Simulation summary

Calculations on Na6MgCl8(1 0 0) surface in Fm-3m with r²SCAN+rVV10 yield an EA (semi-local DFT) of 1.21 eV and a semilocal IP of 7.28 eV.

Calculations on a (1 0 0)-oriented surface of Ho2VO4(PO4) in I-4m2 with r2SCAN (remark: 4f levels left out) yield an EA (semi-local DFT) of 4.50 eV and a semilocal IP of 7.94 eV.

With r²SCAN+rVV10, we obtain for chalcopyrite CuGaS2(1 1 0) surface an EA (semi-local DFT) of 4.08 eV and a semilocal IP of 5.36 eV.

Calculations on Ho(OH)2Br(0 0 1) surface in P21/m with r²SCAN+rVV10 (remark: 4f levels left out) yield an EA (semi-local DFT) of 2.69 eV and a semilocal IP of 7.06 eV.

With r2SCAN, we obtain for LaZrSbO6(11-22) surface in P312 (remark: about 0.5 eV more on a face of like energy) an EA (semi-local DFT) of 2.91 eV and a semilocal IP of 6.89 eV.

Calculations on the (101) surface of La2MoO6 in I-42m with r²SCAN+rVV10 (remark: about 0.5 eV more on a face of like energy) yield an EA (semi-local DFT) of 2.08 eV and a semilocal IP of 6.02 eV.

Calculations on Sr6YSc(BO3)6(3-2-12) surface in R-3 with r2SCAN yield an EA (semi-local DFT) of 1.14 eV and a semilocal IP of 6.39 eV.

Calculations on Sr3WO6(11-20) surface in R-3 with r²SCAN+rVV10 (remark: from the mean of two faces 0.7 eV apart; about 0.3 eV less on a face of like energy) yield an EA (semi-local DFT) of 1.13 eV and a semilocal IP of 4.81 eV.

Calculations on ScAlO3 perovskite(1 2 1) surface with r²SCAN+rVV10 (remark: about 0.5 eV less on a face of like energy) yield an EA (semi-local DFT) of 2.46 eV and a semilocal IP of 7.65 eV.

Calculations on ThTe2Br2(0 0 1) surface in C2/m with r²SCAN+rVV10 yield an EA (semi-local DFT) of 5.06 eV and a semilocal IP of 5.27 eV.

With r²SCAN+rVV10, we obtain for CuHg2GaS4(1 0 2) surface in I-4 an EA (semi-local DFT) of 5.27 eV and a semilocal IP of 5.46 eV.

Calculations on La2Zr2O7 pyrochlore(2 1 1) surface with r²SCAN+rVV10 (remark: a learned potential puts a cut that couldn't be used 0.40 J/m² lower) yield an EA (semi-local DFT) of 1.20 eV and a semilocal IP of 5.71 eV.

With r²SCAN+rVV10, we obtain for the (001) surface of BaSn2Cl6 in C2/m an EA (semi-local DFT) of 2.71 eV and a semilocal IP of 6.13 eV.

With r²SCAN+U+rVV10, we obtain for Gd2NiO4(1 1 0) surface in I4/mmm (remark: about 1.0 eV less on a face of like energy; the crystal distorts in a learned potential) an EA (semi-local DFT) of 3.32 eV and a semilocal IP of 4.99 eV.

Calculations on GaSiO3(10-11) surface in P-31m with r²SCAN+rVV10 (remark: about 0.7 eV less on a face of like energy) yield an EA (semi-local DFT) of 2.50 eV and a semilocal IP of 7.13 eV.

With r²SCAN+rVV10, we obtain for Nb3TeI3Cl4(0001) surface in P3m1 (remark: from the mean of two unlike faces) an EA (semi-local DFT) of 4.54 eV and a semilocal IP of 5.48 eV.